Computed values

cubic zirconia (Fm3̄m, No. 225) by DFT (LDA) (remark: doubtful: it includes the strain energy of another functional's geometry) => enthalpy of formation -3.81 eV per atom [experiment: ZrO2 (α, monoclinic, P21/c): formation enthalpy -263.04 kcal/mol (single crystal, 298.15 K)]
BaCaGeS₄ (P2₁/m, No. 11) by DFT (PBEsol) => strong-absorption onset (α = 10 μm⁻¹) 3.426 eV, optical reflectance for 589 nm light 20.74 %, refractive index at 589 nm 2.672, extinction coefficient k at 589 nm 0.000, refractive index at 193 nm 2.341, extinction coefficient k at 193 nm 2.263
Rb₃NbSe₂Te₂ (Fmm2, No. 42) by HISS => CBM effective mass 0.97 m_e
Ti₂WB₂ (P4/mbm, No. 127) by DFT (PBEsol) => average volume per atom 11.3 Å³/atom
bismuth germanate (I4/mmm, No. 139), +4.5% strain along the [110] axis, no transverse cell relaxation by r²SCAN+D3(BJ) => strong-absorption onset (α = 10 μm⁻¹) 4.000 eV, optical reflectance for 589 nm light 19.03 %, refractive index at 589 nm 2.548, extinction coefficient k at 589 nm 0.000, refractive index at 193 nm 2.507, extinction coefficient k at 193 nm 1.540 [experiment: Bi4Ge3O12 (I-43d): refractive index 2.15 (undoped)]
NiIn4Ag (P4/mmm), +1.5% biaxial strain in the (001) plane by MACE-MPA-0 (machine-learned potential) => average volume per atom 21.6 Å³/atom
Nb₂Mn₃Mo (R3̄m, No. 166) by DFT (r2SCAN) (remark: doubtful) => net magnetization 0.85 Bohr magnetons per atom
LiZnCdGaSe4 (I-4) by B1WC => calculated electronic band gap 2.40 eV
AgIrS₂ (P3̄m1, No. 164) by r²SCAN+D3(BJ) => mh* (harmonic average over directions) 0.404 m_e
AlSe, sheet, -2% biaxial strain in its plane by HSE06@PBE => calculated electronic band gap 2.79 eV
Ta₄TiFe (C2/m, No. 12) by SevenNet-0 (machine-learned potential) => average volume per atom 16.7 Å³/atom
CoNiMn2 (P-6m2), on the lattice of CoNiPt2 by hybrid DFT (HSE06) => net magnetization 2.69 Bohr magnetons per atom
Mo₃Au₂ (I4/mmm, No. 139), using the Nb₃Au₂ cell parameters by DFT (r2SCAN) => calculated electronic band gap 0.00 eV
LiNCO (Cmcm, No. 63) by r²SCAN+D3(BJ) => enthalpy of formation -1.12 eV per atom
Ga₇As₄Sb₃ (R3, No. 146) by hybrid DFT (HSE06) => average volume per atom 25.3 Å³/atom
PdCo₂PtGe₂ (Amm2, No. 38) by PBEsol+DMFT => long-time d-shell moment in the paramagnet (maximum over sites) 0.754 μB, maximum instantaneous local moment of a d shell 1.543 μB, quasiparticle mass enhancement factor m*/mb 2.434
SrYMg4Pt2 (Amm2), -2% uniaxial strain along [100] by HSE03 => near-Fermi-level density of states (DOS, window half-width ≈ 0.2 eV) 0.506 states/eV per atom
MnPtAg₂ (P4/mmm, No. 123), under 2.5 GPa pressure by BEEF-vdW => average volume per atom 16.6 Å³/atom
ordered BaPt₂In₁.₅Ga₀.₅ (P4̄m2, No. 115) by TM (remark: doubtful) => near-Fermi-level density of states (DOS, window half-width ≈ 0.2 eV) 0.625 states/eV per atom
POCl₃ (Pmn2₁, No. 31) by r²SCAN+D4 => calculated electronic band gap 5.34 eV
rubidium hexafluorouranate(IV) (P6̄2m, No. 189) by BEEF-vdW => largest on-site spin moment 1.976 μB
Fe₂PdAl₂B₂ (Cmmm, No. 65), -1.6% (001) biaxial strain by DFT (PBEsol) => maximum first-shell bond length around palladium 2.856 Å, εzz (z normal to the (001) plane) 1.443 %
Co₃Ru (P6̄m2, No. 187) by PET-OMat-S (machine-learned potential) => enthalpy of formation 0.11 eV per atom
Hf₃Rh₂PdAl₃ (P6̄2m, No. 189), -1% (0001) biaxial strain by DFT (r2SCAN) => εzz (z normal to the (0001) plane) 1.589 %